Task: estimate the r2SCAN result for a (10-10) slab of ZrIrSn intermetallic (space group P-62m) (terminated by Zr over Ir).
Answer: direction-averaged surface stress (tensile positive) 1.7 N/m

Task: estimate the r2SCAN with HSE06 band edges result for an oxygen self-interstitial in InSbO4 (indium antimonate) (space group P21/c) (remark: further charges may be stable).
Answer: number of unpaired electrons in the +1 charge state 1 and number of unpaired electrons in the 0 charge state 0.00

Q: What does r2SCAN give for a (11-26) slab of chromium titanium sulfide CrTi3S6 (space group R-3) (terminated by 3 S over CrTi3)?
A: The outward relaxation of surface S atoms relative to the slab center is 0.00 Å.

Task: estimate the r2SCAN result for a (110) slab of LaCr4Al8 intermetallic (space group I4/mmm) (terminated by a half-occupied layer of LaCr2 over 2 Al).
Answer: specific surface energy 1.77 J m-2